{"formula": "WMoTe4", "sg": "P-6m2", "case": "Bi substituting for W, under -1.6% of biaxial strain in the (0001) plane, 1 in 4", "xc": "LDA", "remark": "doubtful: it includes the strain energy of another functional's geometry", "ΔE_sub [eV]": 2.91}
{"formula": "chalcopyrite silver selenogallate", "xc": "PBEsol", "calculated HOMO-LUMO gap [eV]": 0.193, "calculated widest gap in the density of states around E_F [eV]": 0.234, "measured": "band gap 1.8 eV (chalcopyrite, 298 K, direct)"}
{"formula": "tetragonal Bi₂OSe₂(100)", "sg": "P4/nmm", "case": "6.1 Å slab", "xc": "PBEsol", "ionisation energy [eV]": 4.79}
{"formula": "orthorhombic YGaScInN₄", "sg": "Pmm2", "xc": "PBE", "remark": "doubtful", "m_h* (harmonic average over directions) [m_e]": 0.576}
{"formula": "hexagonal TaNb₄N₅", "sg": "P6̄m2", "case": "point defect V_N⁰ (site 2 of 3), supercell of 40 atoms", "xc": "PBE", "electronic DOS in a window of about ±0.4 eV centered on the Fermi energy [states/eV per atom]": 0.235}
{"formula": "orthorhombic Al₂Sc₄InGaN₈", "sg": "Cmmm", "xc": "SevenNet-l3i5 (machine-learned potential)", "volume per atom [Å3/atom]": 10.8}
{"formula": "monoclinic Sb₄Se₃Te₃", "sg": "Cm", "case": "atomically thin sheet, 2-layer-thick film", "xc": "LDA", "calculated minimum direct band gap [eV]": 0.324}
{"formula": "Co (cobalt metal)", "case": "slab model of the (111) surface, thickness of about 10 Å, with substitution of the outermost Co by Pt", "xc": "PBEsol", "D(E_F) [states/eV per atom]": 0.881, "spin polarization P close to the Fermi level [%]": -65.54, "maximum local spin moment [μ_B]": 1.752}
{"formula": "rhombohedral BaYbPBr(112̄0)", "sg": "R3m", "case": "8.9 Å slab", "xc": "HSEsol", "remark": "4f levels left out", "ionisation energy [eV]": 3.85}
{"formula": "cubic CsRbW₄O₁₂", "sg": "F4̄3m", "xc": "PBEsol", "remark": "doubtful: the cell and its end members may not have kept one structure", "ΔE_mix vs. Fd3̄m CsW₂O₆ and Fd3̄m RbW₂O₆ [meV/atom]": 0.067}
{"formula": "B-Ta2O5", "sg": "C2/c", "case": "(001) surface, 5.4 Å film", "xc": "PBEsol", "surface energy [J/m²]": 1.66}
{"formula": "MgBi2O6", "sg": "P42/mnm", "xc": "r2SCAN", "ΔE_f [eV per atom]": -1.39}